First-principles data

We ran r2SCAN meta-GGA on Cd on In's site next to P on In's site in zinc-blende InP [F-43m] (charge -1, atom: Cd with 4 P at 2.53 to 2.63 Å, part of the defect) and found that its ground-state q_Bader(Cd) is 0.61 e.